Simulation summary

[optB88-vdW] monoclinic YCuSnSe2S (Cc, #9) (remark: doubtful: it includes the strain energy of another functional's geometry): mixing enthalpy with respect to Ama2 YCuSnS3 and Ama2 YCuSnSe3 = 2.682 meV atom⁻¹